Simulation summary

Pt(CH$_{2}$CHCH$_{2}$)$_{2}$ on Pt(111) / rev-vdW-DF2 / shortest Pt-Pt bond length at the adsorbate/surface interface 2.60 angstrom / nearest surface Pt distance from adsorbate C 2.10 angstrom / length of the longest Pt-C bond within the adsorbed species 2.21 angstrom / d$_{max}$(C-C) within the adsorbate 1.50 angstrom